DFT results

Within GGA-PBE, orthorhombic Pb3SSe2 (#71) (under biaxial strain of -1.2% in the (001) plane) is found to have an energy relative to the unstrained cell of 2.482 meV/atom and a mean in-plane stress, positive in tension of -1.161 GPa.

orthorhombic tungsten molybdenum silicide W2MoSi6 (#21) (under biaxial strain of +0.8% in the (100) plane) was studied in GGA-PBE, where its energy relative to the unstrained cell equals 2.600 meV/atom and its mean in-plane stress, positive in tension equals 3.847 GPa.

monoclinic ordered Hf0.25Ti0.75O2 (#12) (under biaxial strain of +2.4% in the (001) plane) was studied in PET-OMat-S (machine-learned potential), where its energy relative to the unstrained cell equals 12.30 meV/atom and its mean in-plane stress, positive in tension equals 7.395 GPa.

K2ZrWO6 (P4/mmm) (-2.4% biaxial strain in the (100) plane, other dimensions held) was studied in PET-MAD-S 1.6 (machine-learned potential), where its energy relative to the unstrained cell equals 19.99 meV/atom and its mean in-plane stress, positive in tension equals -10.71 GPa.

hexagonal intermetallic Mn6SnBi (#187) (under biaxial strain of -3% in the (11-20) plane, other dimensions fixed) was studied in PET-OMat-S (machine-learned potential), where its energy relative to the unstrained cell equals 35.69 meV/atom and its mean in-plane stress, positive in tension equals -15.61 GPa.

Within PET-MAD-S 1.6+D3(BJ) (machine-learned potential), LiAlO2 (P41212) (-0.8% biaxial strain in the (001) plane) is found to have an energy relative to the unstrained cell of 0.637 meV/atom and a mean in-plane stress, positive in tension of -1.246 GPa.

rhombohedral intermetallic TaW6Mo (#166) (+6.75% shear, axes [0001] and [1-100]) was studied in EAM (force field), where its energy relative to the unstrained cell equals 31.64 meV/atom and its shear stress equals 9.282 GPa.

Within r²SCAN, hexagonal-diamond Ge (#194) (under biaxial strain of +2.4% in the (0001) plane) is found to have an energy relative to the unstrained cell of 14.06 meV/atom and a mean in-plane stress, positive in tension of 3.869 GPa.

Within GGA-PBEsol, GaAlSb2 (R3m) (+1.2% biaxial strain in the (0001) plane) is found to have an energy relative to the unstrained cell of 2.816 meV/atom and a mean in-plane stress, positive in tension of 1.321 GPa.

A sheet of ZrTe2 (+1% uniaxial strain along a shortest lattice vector, other dimensions held) was studied in CHGNet 0.3.0 (machine-learned potential), where its energy relative to the unstrained cell equals 0.151 meV/atom and its uniaxial stress, positive in tension equals 0.115 N/m.

MgCd2ZnO4 (Pm) (+5.4% shear strain between [100] and [010]) was studied in MACE-MPA-0 (machine-learned potential), where its energy relative to the unstrained cell equals 3.385 meV/atom and its shear stress equals 1.392 GPa.

Within GGA-PBE, an atomically thin sheet of GeSe (+1.6% in-plane uniaxial strain perpendicular to the shortest lattice vector) is found to have an energy relative to the unstrained cell of 1.482 meV/atom and a uniaxial stress, positive in tension of 0.497 N/m.

Within GFN1-xTB (tight binding), CuPt-ordered In0.5Al0.5P (#160) (+2.25% strain applied along the [11-20] axis) is found to have an energy relative to the unstrained cell of 2.908 meV/atom and a uniaxial stress, positive in tension of 1.741 GPa.

Within PET-OMat-S+D3(BJ) (machine-learned potential), rhombohedral Al3NO3 (#166) (+2% strain along [0001], no Poisson relaxation) is found to have an energy relative to the unstrained cell of 5.284 meV/atom and a uniaxial stress, positive in tension of 9.102 GPa.

cubic Na3AsSe3 (#198) (under biaxial strain of +2.4% in the (001) plane, other dimensions fixed) was studied in GGA-PBEsol, where its energy relative to the unstrained cell equals 2.594 meV/atom and its mean in-plane stress, positive in tension equals 0.956 GPa.

rutile GeO2 (under biaxial strain of +1% in the (001) plane) was studied in revTPSS, where its energy relative to the unstrained cell equals -0.959 meV/atom and its mean in-plane stress, positive in tension equals 3.681 GPa.